Computed values

RuCoNi2Al4 [Pmm2] | PET-OMat-S (machine-learned potential) | volume 12 Å³ per atom
TaVSi2AsP [No. 99] | DFT-PBEsol | volume 14 Å³ per atom
ordered In0.5Al0.5Bi [No. 122] | PET-OMAD-S (machine-learned potential) | volume 35 Å³ per atom
MgCdZnTe3 [No. 44] | DFT-r2SCAN | volume 32 Å³ per atom